Calculated properties

At the DFT-r2SCAN level, SrCd6Zn4 [P-6m2] shows a density of 7.392 g/cm³, a mean distance to the nearest neighbour of 2.787 Å, a lattice constant a of 7.704 Å, a lattice constant c of 4.473 Å and a mean distance from the Cd site to its first shell of neighbours of 3.060 Å.

According to DFT-PBEsol, CaMnMoP$_{2}$ [#119] (same cell size and shape as CaCrMnP$_{2}$) has a mean distance to the nearest neighbour of 2.459 Å and a mean distance from the Mo site to its 4 nearest neighbours of 2.335 Å.

At the WC level, AlCu$_{2}$FeO$_{4}$ [#164] (remark: doubtful: it includes the strain energy of another functional's geometry) shows a formation energy of -1.57 eV per atom.

According to MACE-MPA-0 (machine-learned potential), CuSc$_{3}$Se$_{7}$Sn [#173] has a formation energy of -1.06 eV per atom.

According to DFT-r2SCAN, C$_{4}$Cr$_{2}$MoTa [#8] has a density of states within about 0.4 eV of the Fermi level of 0.520 states/eV per atom and an energy relative to the Pmm2 order with 44% unlike pairs of -9.471 meV/atom.

At the DFT-r2SCAN level, gamma-Ni$_{2}$O$_{4}$Si (at 5 GPa) shows a mean electron effective mass of 1.29 electron masses.

According to DFT-r2SCAN, ordered AgGe$_{0.5}$Si$_{0.5}$Te$_{2}$ [#42] (+1% axial strain in the [001] direction) has an energy relative to the unstrained cell of 0.224 meV/atom and a uniaxial stress, positive in tension of 0.262 GPa.

At the DFT-PBEsol level, ClInSc$_{2}$Se$_{4}$ [#12] shows a lowest optical phonon at the zone centre (negative if imaginary) of -64.81 cm⁻¹.

At the vdW-DF-cx level, YSc3In2N6 [Amm2] (-3.6% biaxial strain in the (001) plane) shows a hole mass (harmonic mean over directions) of 0.514 m_e.

At the MACE-MPA-0 (machine-learned potential) level, Co$_{4}$FePt [#216] shows a bulk modulus of 226 GPa.

According to HISS, TiCr2AlC2 [P63/mmc] has a net magnetic moment of 0.78 μB per atom.

At the CAM-B3LYP level, AgF$_{6}$HoRb$_{2}$ [#87] shows a largest spin moment on one atom of 3.927 μB.

At the DFT-HSE06 level, Au$_{2}$CuPd$_{3}$Sn$_{8}$ [#6] shows a formation energy of -0.33 eV per atom.

At the DFT-PBEsol level, Cd$_{5}$LaSr$_{4}$ [#123] (remark: without LO-TO splitting) shows a highest zone-center phonon frequency of 112 cm⁻¹.

At the DFT-PBEsol level, tetragonal BMo shows a density of states within about 0.2 eV of the Fermi level of 0.326 states/eV per atom.

According to MS2, PZr$_{4}$ [#221] has a density of states within about 0.2 eV of the Fermi level of 1.142 states/eV per atom.